First-principles data

| Formula | Functional | Remark | Result |
|---|---|---|---|
| Ga monomer on Pd(100) | transition-state theory on RPBE with PBEsol's prefactor | the same calculation in r2SCAN+rVV10 missed its lab check on barriers; the slab's magnetism may be an artefact; the prefactor is assumed, and may be tenfold off | rate per path of exchange with a surface atom (25 °C) 640 s⁻¹; rate per path of exchange with a surface atom (100 °C) 64000 s⁻¹; rate per path of exchange with a surface atom (250 °C) 1.2e+07 s⁻¹; rate per path of exchange with a surface atom (400 °C) 2.2e+08 s⁻¹ |
| a single W adatom on Al(111) with Ru in a quarter of its top layer | transition-state theory on RPBE with r²SCAN+rVV10's prefactor | not checked against measurements; the search for paths was incomplete; a lower route may have been missed; a lower site may have been missed; the adatom is metastable, as it's lower once it enters or rearranges the surface; a saddle lies slightly off the traced path; the adatom is partly embedded, or the surface buckles under it; probably depends on the cell's size; functionals disagree on its spin; the added element's arrangement is assumed; the prefactor is assumed, and may be tenfold off; only a scale, as the barrier is under 3 kT | rate per path of exchange with a surface atom (250 °C) 6.8e+11 s⁻¹; rate per path of exchange with a surface atom (400 °C) 1.1e+12 s⁻¹ |
| a single Co adatom on Mo(110) with Au in a quarter of its top layer | transition-state theory on PBEsol with r²SCAN+rVV10's prefactor | not checked against measurements; functionals disagree on its spin; the added element's arrangement is assumed; the prefactor is assumed, and may be tenfold off | rate per path of exchange with a surface atom (25 °C) 26 s⁻¹; rate per path of exchange with a surface atom (100 °C) 4300 s⁻¹; rate per path of exchange with a surface atom (250 °C) 1.5e+06 s⁻¹; rate per path of exchange with a surface atom (400 °C) 3.7e+07 s⁻¹ |